First-principles data

When tetragonal MgBa2Ge2O7 (P-421m) is calculated with DFT (r2SCAN), the mean atomic volume is 16.3 Å^3/atom.
We ran DFT (PBEsol) on monoclinic SnCs4TeS3 (Cm) (ordering with Cm symmetry, 50% of pairs unlike) and found that its mean atomic volume is 40.0 Å^3/atom.
We ran PBE+D3(BJ) on trigonal Al4TeSe2S (P3m1) and found that its mean atomic volume is 25.2 Å^3/atom.
We ran DFT (PBEsol) on hexagonal Nb5HfN6 (P-6m2) (uniaxially strained by +1.2% along [11-20]) and found that its mean atomic volume is 10.6 Å^3/atom.
We ran DFT (r2SCAN) on cubic PbTiNi4O8 (F-43m) (remark: not the ground state) and found that its mean atomic volume is 11.0 Å^3/atom.
We ran DFT (LDA) on trigonal Al3P2As (P3m1) and found that its mean atomic volume is 20.8 Å^3/atom.
We ran DFT (PBE) on tetragonal Cu2MgO4 (I41/a) (P = 1.5 GPa) and found that its mean atomic volume is 9.9 Å^3/atom.
When SnSi5C6 (P3m1) (-2% uniaxial strain along [1-100]) is calculated with GFN1-xTB (tight binding), the mean atomic volume is 11.5 Å^3/atom.